Calculated properties

| Crystal | Symmetry | System | Functional | Remark | Result |
|---|---|---|---|---|---|
| MgSn5O6 | Pmm2 | sheet, 2 layers | r²SCAN+D3(BJ) | - | mean nearest-neighbour distance 2.121 Å; thickness between the outermost atoms 7.167 Å; average interlayer distance d 4.850 Å |
| hexagonal BN | P6̄m2 | sheet, 4 monolayers | HSE06@PBE | doubtful | valence band maximum below the vacuum level 6.67 eV |
| KO3 | I4/mcm | Cs substituting for K (site 2 of 2), 1 in 8 | PBE | doubtful | electronic DOS in a window of about ±0.4 eV centered on the Fermi energy 0.664 states/eV per atom |
| trigonal InSc₂N₃ (101̄0) | P3̄m1 | d_slab = 11.1 Å | PBE | - | valence band maximum below the vacuum level 3.74 eV |
| tetragonal CrZrHfN₃ | I4mm | - | PET-OMat-S (machine-learned potential) | - | G_VRH 128.2 GPa; E_VRH 324.8 GPa; elastic stiffness c11 421.5 GPa; elastic stiffness c12 152.1 GPa; elastic stiffness c13 135.2 GPa; elastic stiffness c33 399.9 GPa |
| B19 PtTi (100) | - | d_slab = 6.9 Å | MEAM (force field) | - | surface energy 2.52 J/m^2 |
| cubic K₈SeS₃ | Pm3̄m | - | PBEsol+D3 | doubtful: it includes the strain energy of another functional's geometry | formation energy from the elements -1.13 eV/atom |
| monoclinic NbTiZr₂N₄ (010) | C2/m | d_slab = 4.7 Å | PBE | - | workfunction 3.25 eV |